Simulation summary

1. SiH$_4$ adsorbed on the Si-terminated Mo$_3$Si(110) surface precovered with 8.9 Si atoms/nm², 1.35 nm² cell: rev-vdW-DF2 Si-H bond length within the adsorbate 1.49 Å